DFT (PBEsol) gives the polar Pca2₁ phase of ZrO2 with 6.25 cat.% Lu and compensating vacancies on 1.56% of O sites (film orientation (111), biaxial strain +2%, alloy model: one Zr30Lu2O63 SQS, domain state: single, tensor axes: 1 = long axis, 3 = P direction from the fluorite reference) (remark: not checked against measurements) a piezoelectric constant d33,f of a clamped film (along its normal) of 1.84 pm/V.
DFT-LDA gives wurtzite AlN with Y on 16.7% of the cation sites ((0001) film at -2% biaxial strain, one quasi-random Al40Y8N48 cell, single domain) (remark: the same calculation in r2SCAN+rVV10 missed its lab check) a piezoelectric constant d33,f of a clamped film (along its normal) of 4.73 pm/V.
DFT-LDA gives polar orthorhombic (Pca21) HfO2 with Al on 12.5% of the cation sites and compensating vacancies on 3.12% of the O sites ((001) film at +2% biaxial strain, one quasi-random Hf28Al4O62 cell, single domain, axis 1 the long one and 3 along the polarization as counted from fluorite) (remark: not checked against measurements; a more distorted form of the stress-free polar phase is lower) a piezoelectric constant d33,f of a clamped film (along its normal) of -7.02 pm/V.
r²SCAN+rVV10 gives polar orthorhombic (Pca21) Hf0.5Zr0.5O2 with Al on 12.5% of the cation sites and compensating vacancies on 3.12% of the O sites ((111) film at 0% biaxial strain, one quasi-random Hf14Zr14Al4O62 cell, single domain, axis 1 the long one and 3 along the polarization as counted from fluorite) (remark: not checked against measurements; the polar phase is strongly distorted; a more distorted form of the stress-free polar phase is lower; linear only in small strains) a piezoelectric constant d33,f of a clamped film (along its normal) of -5.01 pm/V.